Ga1 N1 in P63mc, #186, inversion boundary (IDB* model) with (10-10) boundary plane, εzz = +3% (z ∥ plane normal), enthalpy at the corresponding fixed σzz | r²SCAN | expansion normal to the fault plane 0.053 Å